Task: estimate the r2SCAN result for tetragonal Pt$_3$FeLa$_2$Si$_4$ in P$\bar{4}$m2.
Answer: Pt 5d PDOS per atom integrated over occupied states 8.9, mean energy of the filled platinum 5d states measured from the Fermi level -4.33 eV, Si 3p PDOS per atom integrated over occupied states 2.9 and mean energy of the filled silicon 3p states measured from the Fermi level -3.69 eV

Q: What does r2SCAN give for monoclinic Mn$_4$Ti$_2$Ge$_3$C$_3$ in C2/c?
A: The Ge 4p PDOS per atom integrated over occupied states is 2.9, the mean energy of the filled germanium 4p states measured from the Fermi level is -3.83 eV, the C 2p PDOS per atom integrated over occupied states is 3.5 and the mean energy of the filled carbon 2p states measured from the Fermi level is -4.24 eV.

Q: What does r2SCAN+rVV10 give for monoclinic C$_{15}$H$_{12}$Br$_2$O in Cc?
A: The C 2p PDOS per atom integrated over occupied states is 2.8, the DOS-weighted average of E − E$_{VBM}$ over occupied C 2p states is -4.21 eV, the H 1s PDOS per atom integrated over occupied states is 0.7, the DOS-weighted average of E − E$_{VBM}$ over occupied H 1s states is -5.15 eV, the O 2p PDOS per atom integrated over occupied states is 4.6 and the DOS-weighted average of E − E$_{VBM}$ over occupied O 2p states is -3.12 eV.

Task: estimate the r2SCAN+rVV10 result for monoclinic GaAtCl in C2/m.
Answer: Ga 4s PDOS per atom integrated over occupied states 1.1, DOS-weighted average of E − E$_{VBM}$ over occupied Ga 4s states -6.28 eV, Ga 4p PDOS per atom integrated over occupied states 1.7, At 6p PDOS per atom integrated over occupied states 4.9, DOS-weighted average of E − E$_{VBM}$ over occupied At 6p states -1.95 eV and Cl 3p PDOS per atom integrated over occupied states 5.4

Q: What does r2SCAN give for trigonal Ta$_4$Ca$_5$O$_{15}$ in P$\bar{3}$c1?
A: The Ta 5d PDOS per atom integrated over occupied states is 2.4, the DOS-weighted average of E − E$_{VBM}$ over occupied Ta 5d states is -3.71 eV, the O 2p PDOS per atom integrated over occupied states is 5.1 and the DOS-weighted average of E − E$_{VBM}$ over occupied O 2p states is -2.22 eV.

Task: estimate the r2SCAN result for hexagonal Ir$_6$YGe$_4$ in P$\bar{6}$m2.
Answer: Ge 4p PDOS per atom integrated over occupied states 2.8 and mean energy of the filled germanium 4p states measured from the Fermi level -4.84 eV

Task: estimate the r2SCAN+rVV10 result for monoclinic RuCdRbBr$_6$ in C2.
Answer: Br 4p PDOS per atom integrated over occupied states 5.5 and DOS-weighted average of E − E$_{VBM}$ over occupied Br 4p states -2.73 eV

Q: What does r2SCAN give for tetragonal Ga$_4$PtRh$_3$La$_2$ in P$\bar{4}$m2?
A: The Pt 5d PDOS per atom integrated over occupied states is 8.9, the mean energy of the filled platinum 5d states measured from the Fermi level is -3.82 eV, the Ga 4s PDOS per atom integrated over occupied states is 1.1, the mean energy of the filled gallium 4s states measured from the Fermi level is -6.90 eV, the Ga 4p PDOS per atom integrated over occupied states is 2.0 and the mean energy of the filled gallium 4p states measured from the Fermi level is -3.08 eV.

Q: What does r2SCAN give for La2Co4GaAl in P-3m1?
A: The La 5d PDOS per atom integrated over occupied states is 2.1, the mean energy of the filled lanthanum 5d states measured from the Fermi level is -2.17 eV, the La 4f PDOS per atom integrated over occupied states is 0.2, the mean energy of the filled lanthanum 4f states measured from the Fermi level is -1.73 eV, the Co 3d PDOS per atom integrated over occupied states is 7.8 and the mean energy of the filled cobalt 3d states measured from the Fermi level is -2.54 eV.

Q: What does r2SCAN+rVV10 give for orthorhombic TlNaCs$_2$Sb$_2$ in Ibam?
A: The Cs 5p PDOS per atom integrated over occupied states is 5.9, the DOS-weighted average of E − E$_{VBM}$ over occupied Cs 5p states is -9.64 eV, the Tl 6s PDOS per atom integrated over occupied states is 1.4, the DOS-weighted average of E − E$_{VBM}$ over occupied Tl 6s states is -6.31 eV, the Tl 6p PDOS per atom integrated over occupied states is 1.8 and the Sb 5s PDOS per atom integrated over occupied states is 1.7.

Q: What does r2SCAN+U give for triclinic Rb$_7$EuFe$_6$O$_{34}$P$_8$ in P$\bar{1}$?
A: The Rb 4p PDOS per atom integrated over occupied states is 6.0, the DOS-weighted average of E − E$_{VBM}$ over occupied Rb 4p states is -9.28 eV, the Eu 5d PDOS per atom integrated over occupied states is 1.2, the DOS-weighted average of E − E$_{VBM}$ over occupied Eu 5d states is -3.76 eV, the Eu 4f PDOS per atom integrated over occupied states is 6.2 and the DOS-weighted average of E − E$_{VBM}$ over occupied Eu 4f states is -1.02 eV.

Q: What does r2SCAN give for rhombohedral SnNi$_2$Ba in R$\bar{3}$m?
A: The Ba 5p PDOS per atom integrated over occupied states is 6.0, the mean energy of the filled barium 5p states measured from the Fermi level is -13.95 eV, the Ni 3d PDOS per atom integrated over occupied states is 9.0, the mean energy of the filled nickel 3d states measured from the Fermi level is -1.60 eV, the Sn 5s PDOS per atom integrated over occupied states is 1.5 and the mean energy of the filled tin 5s states measured from the Fermi level is -8.09 eV.

Q: What does r2SCAN give for orthorhombic Sn$_3$InMg in Ama2?
A: The Sn 5p PDOS per atom integrated over occupied states is 2.8 and the mean energy of the filled tin 5p states measured from the Fermi level is -2.61 eV.

Task: estimate the r2SCAN+rVV10 result for tetragonal Ra$_2$IBrF$_2$ in P4mm.
Answer: I 5p PDOS per atom integrated over occupied states 5.7, DOS-weighted average of E − E$_{VBM}$ over occupied I 5p states -0.64 eV, Br 4p PDOS per atom integrated over occupied states 5.8, DOS-weighted average of E − E$_{VBM}$ over occupied Br 4p states -0.89 eV, F 2p PDOS per atom integrated over occupied states 5.8 and DOS-weighted average of E − E$_{VBM}$ over occupied F 2p states -3.03 eV

Q: What does r2SCAN give for tetragonal ZnMgNaF$_6$ in P4$_2$nm?
A: The Zn 3d PDOS per atom integrated over occupied states is 9.7, the mean energy of the filled zinc 3d states measured from the Fermi level is -4.37 eV, the F 2p PDOS per atom integrated over occupied states is 5.7 and the mean energy of the filled fluorine 2p states measured from the Fermi level is -1.80 eV.

Task: estimate the r2SCAN+rVV10 result for monoclinic AcCe$_2$Rb$_3$Se$_6$ in C2/m.
Answer: Rb 4p PDOS per atom integrated over occupied states 6.0, DOS-weighted average of E − E$_{VBM}$ over occupied Rb 4p states -11.55 eV, Ce 5d PDOS per atom integrated over occupied states 1.7, Ce 4f PDOS per atom integrated over occupied states 1.2, DOS-weighted average of E − E$_{VBM}$ over occupied Ce 4f states -0.21 eV and Ac 6d PDOS per atom integrated over occupied states 1.8

Q: What does r2SCAN give for orthorhombic Ni$_5$Mg$_7$Y in Imm2?
A: The Y 4d PDOS per atom integrated over occupied states is 2.7, the mean energy of the filled yttrium 4d states measured from the Fermi level is -1.96 eV, the Ni 3d PDOS per atom integrated over occupied states is 9.0 and the mean energy of the filled nickel 3d states measured from the Fermi level is -1.58 eV.

Task: estimate the r2SCAN result for tetragonal CZTS in P$\bar{4}$2c.
Answer: Sn 5p PDOS per atom integrated over occupied states 2.0, S 3p PDOS per atom integrated over occupied states 4.9 and DOS-weighted average of E − E$_{VBM}$ over occupied S 3p states -4.19 eV

Task: estimate the r2SCAN result for cubic UAlBa$_2$S$_6$ in Fm$\bar{3}$m.
Answer: Ba 5p PDOS per atom integrated over occupied states 6.0, DOS-weighted average of E − E$_{VBM}$ over occupied Ba 5p states -12.80 eV, Al 3p PDOS per atom integrated over occupied states 1.8, U 6d PDOS per atom integrated over occupied states 2.9, U 5f PDOS per atom integrated over occupied states 2.9 and DOS-weighted average of E − E$_{VBM}$ over occupied U 5f states -1.19 eV

Q: What does r2SCAN give for tetragonal MnMo$_4$Nb$_5$ in P4/mmm?
A: The Nb 4d PDOS per atom integrated over occupied states is 4.2, the mean energy of the filled niobium 4d states measured from the Fermi level is -2.15 eV, the Mo 4d PDOS per atom integrated over occupied states is 5.3, the mean energy of the filled molybdenum 4d states measured from the Fermi level is -2.04 eV, the Mn 3d PDOS per atom integrated over occupied states is 5.7 and the mean energy of the filled manganese 3d states measured from the Fermi level is -2.16 eV.

Q: What does r2SCAN give for monoclinic AuPtCa$_4$ in C2/c?
A: The Pt 5d PDOS per atom integrated over occupied states is 9.5, the mean energy of the filled platinum 5d states measured from the Fermi level is -3.20 eV, the Au 5d PDOS per atom integrated over occupied states is 9.9 and the mean energy of the filled gold 5d states measured from the Fermi level is -4.82 eV.

Task: estimate the r2SCAN result for monoclinic HfY$_5$N$_6$ in C2/m.
Answer: Y 4d PDOS per atom integrated over occupied states 1.5, mean energy of the filled yttrium 4d states measured from the Fermi level -3.68 eV, Hf 5d PDOS per atom integrated over occupied states 2.0, mean energy of the filled hafnium 5d states measured from the Fermi level -4.05 eV, N 2p PDOS per atom integrated over occupied states 4.2 and mean energy of the filled nitrogen 2p states measured from the Fermi level -3.66 eV

Q: What does r2SCAN give for cubic RuInBa$_2$O$_6$ in Fm$\bar{3}$m?
A: The Ru 4d PDOS per atom integrated over occupied states is 5.6, the DOS-weighted average of E − E$_{VBM}$ over occupied Ru 4d states is -4.16 eV, the O 2p PDOS per atom integrated over occupied states is 5.1 and the DOS-weighted average of E − E$_{VBM}$ over occupied O 2p states is -2.56 eV.

Q: What does r2SCAN give for Nb3Sb in Pm-3n?
A: The Nb 4d PDOS per atom integrated over occupied states is 4.4, the mean energy of the filled niobium 4d states measured from the Fermi level is -1.88 eV, the Sb 5s PDOS per atom integrated over occupied states is 1.3, the mean energy of the filled antimony 5s states measured from the Fermi level is -10.59 eV, the Sb 5p PDOS per atom integrated over occupied states is 3.3 and the mean energy of the filled antimony 5p states measured from the Fermi level is -4.19 eV.

Q: What does r2SCAN give for tetragonal GaNiLaN in P4/nmm?
A: The La 5d PDOS per atom integrated over occupied states is 1.6, the mean energy of the filled lanthanum 5d states measured from the Fermi level is -2.96 eV, the La 4f PDOS per atom integrated over occupied states is 0.2, the mean energy of the filled lanthanum 4f states measured from the Fermi level is -2.29 eV, the Ni 3d PDOS per atom integrated over occupied states is 8.9 and the mean energy of the filled nickel 3d states measured from the Fermi level is -1.81 eV.

Task: estimate the r2SCAN+rVV10 result for In2VTe4 in P-3m1.
Answer: In 5s PDOS per atom integrated over occupied states 1.1, DOS-weighted average of E − E$_{VBM}$ over occupied In 5s states -6.58 eV, In 5p PDOS per atom integrated over occupied states 1.7, V 3d PDOS per atom integrated over occupied states 3.8, DOS-weighted average of E − E$_{VBM}$ over occupied V 3d states -0.78 eV and Te 5s PDOS per atom integrated over occupied states 1.7

Q: What does r2SCAN give for orthorhombic SnAl$_3$Ba$_4$ in Pmm2?
A: The Sn 5p PDOS per atom integrated over occupied states is 3.7 and the mean energy of the filled tin 5p states measured from the Fermi level is -1.62 eV.

Q: What does r2SCAN give for tetragonal Co$_2$YSiP in I4mm?
A: The Y 4d PDOS per atom integrated over occupied states is 2.3, the mean energy of the filled yttrium 4d states measured from the Fermi level is -3.20 eV, the Co 3d PDOS per atom integrated over occupied states is 8.0, the mean energy of the filled cobalt 3d states measured from the Fermi level is -2.08 eV, the Si 3p PDOS per atom integrated over occupied states is 3.0 and the mean energy of the filled silicon 3p states measured from the Fermi level is -3.91 eV.

Task: estimate the r2SCAN result for monoclinic NiAgSe$_3$ in C2/m.
Answer: Ag 4d PDOS per atom integrated over occupied states 9.8, mean energy of the filled silver 4d states measured from the Fermi level -3.94 eV, Ni 3d PDOS per atom integrated over occupied states 8.6, mean energy of the filled nickel 3d states measured from the Fermi level -2.36 eV, Se 4p PDOS per atom integrated over occupied states 4.4 and mean energy of the filled selenium 4p states measured from the Fermi level -3.67 eV

Q: What does r2SCAN+rVV10 give for tetragonal SnGaAgS$_4$ in I$\bar{4}$?
A: The Ag 4d PDOS per atom integrated over occupied states is 9.8, the DOS-weighted average of E − E$_{VBM}$ over occupied Ag 4d states is -2.50 eV, the Ga 4s PDOS per atom integrated over occupied states is 1.0, the DOS-weighted average of E − E$_{VBM}$ over occupied Ga 4s states is -7.73 eV, the Ga 4p PDOS per atom integrated over occupied states is 1.7 and the Sn 5s PDOS per atom integrated over occupied states is 1.2.

Q: What does r2SCAN give for rhombohedral Ga$_2$Mo$_3$Ti$_3$ in R32?
A: The Ga 4p PDOS per atom integrated over occupied states is 2.5 and the mean energy of the filled gallium 4p states measured from the Fermi level is -2.75 eV.

Task: estimate the r2SCAN+U result for monoclinic RuCuBi$_2$O$_6$ in P2$_1$/c.
Answer: Ru 4d PDOS per atom integrated over occupied states 5.7, DOS-weighted average of E − E$_{VBM}$ over occupied Ru 4d states -4.41 eV, O 2p PDOS per atom integrated over occupied states 4.9 and DOS-weighted average of E − E$_{VBM}$ over occupied O 2p states -4.02 eV